Task: estimate the HISS result for the (001) surface of SrMnZrN3 (P21/m) (14.6 Å film).
Answer: net magnetic moment μ 0.47 Bohr magnetons per atom

Task: estimate the r2SCAN result for the (110) face of Cu5Ni4Co (C2/m, #12) (10.1 Å film).
Answer: work function Φ 4.60 eV

Task: estimate the PBEsol result for CuIr2La2 (Immm, #71) (remark: without LO-TO splitting).
Answer: highest optical phonon frequency at Γ 219 cm^-1

Task: estimate the HSE06 result for FeSc3C4 (Immm, #71).
Answer: net magnetic moment μ 0.29 Bohr magnetons per atom